Within TASK, Si_Al point defect close to the interface of amorphous Al2O3 on amorphous InGa3Zn2O8 (layer: amorphous InGa3Zn2O8, distance from interface 1: 0.3 Å, bonded atoms: 5 O) (remark: one site in one model; shallow levels aren't counted) is found to have a stable charge state across the a-InGa3Zn2O8 band gap of 1 e.